DFT results

## AcCdCr2O8 (I-4m2)
r²SCAN+U results
average electron effective mass: 2.30 m_0

## cesium silver chloride (CsAg$_3$Cl$_6$) (P1, #1)
r²SCAN+rVV10 results
electric field gradient V$_{zz}$ at Cs: 5.42 ×10²¹ V/m²
asymmetry parameter η of the Cs EFG tensor: 0.58
unsigned quadrupole coupling constant (QCC) of Cs: 0.450 MHz
frequency of the uppermost Cs NQR line: 0.093 MHz

## YSn4 (Imma)
DFT (r2SCAN) results
unscreened Drude plasma frequency ħω_p: 4.92 eV
smallest principal value of unscreened ħω_p: 4.83 eV
lowest volume plasmon energy E$_p$: 13.76 eV
LSPR quality factor −ε′/ε″ (λ = 633 nm): 0.91
solar absorptivity of the opaque material: 23 %
visible transmittance T$_{vis}$ at a film thickness of 10 nm: 16 %

## C$_{10}$H$_8$Cl$_2$HgN$_2$S$_2$ (C2/c, #15)
r²SCAN+rVV10 results
B/G ratio: 2.76
speed of longitudinal sound waves: 2.66 km/s
shear wave velocity: 1.32 km/s
Debye-averaged speed of sound: 1.48 km/s
θ$_{Debye}$: 184 K
κ$_{ph}$,min: 0.52 W/m-K